Q: What does r2SCAN+rVV10 give for cubic TiSe2 [No. 227] (element: Mg)?
A: The capacity on filling it with Mg is 63 mAh/g.